First-principles data

[SevenNet-0 (machine-learned potential)] cubic perovskite rubidium magnesium trifluoride: average volume per atom = 14.1 A^3/atom